formula; symmetry; functional; per-atom electron population of the occupied Cu(3d) states; occupied Cu 3d band center relative to the Fermi level [eV]; per-atom electron population of the occupied Ga(4s) states; occupied Ga 4s band center relative to the Fermi level [eV]; per-atom electron population of the occupied Ga(4p) states; occupied Ga 4p band center relative to the Fermi level [eV]
Sr3Cu2Ga4; C2/m; r2SCAN; 9.8; -2.94; 1.4; -6.15; 2.7; -1.86